Simulation summary

| compound | system | method | remark | ¹⁷O QCC (C_Q) [MHz] |
|---|---|---|---|---|
| underdense amorphous InGaZnO₄ of density 4.75 g/cm³ | O atom (bonded to 1 In and 2 Ga at 1.86 to 2.12 Å), no defects, quench #1 | LAK on r2SCAN geometries | such values missed their lab check; a learned potential made the glass | 4.61 |